Co [P63/mmc], cleavage through a sheet of In on Co sites in the (0001) plane, 4.78 In per nm² or 1 per 4 primitive cells of the plane, neutral cell, cut between atomic planes 1.98 Å apart; r²SCAN+rVV10 on rescaled PBEsol geometries (remark: not checked against measurements); rigid ΔW_sep per In atom (doped minus pure crystal): -1.37 eV; ideal cleavage strength (rigid separation, estimated at the opening where the PBEsol stress peaks): 28.5 GPa; relative change in maximum cleavage stress compared with the pristine crystal, estimated at the PBEsol peak-stress separation: -22.6 %
Si [No. 227], decohesion at a (100) layer of indium atoms substituting for silicon, In areal density 1.69 nm⁻², i.e. 1 per 4 in-plane primitive cells, uncharged cell, interlayer spacing 1.36 Å at the cut; r²SCAN (remark: not checked against measurements); rigid ΔW_sep per In atom (doped minus pure crystal): -2.27 eV; σ_max of the rigid traction–separation curve: 28.5 GPa; relative change in peak traction with respect to the pure crystal: -15.6 %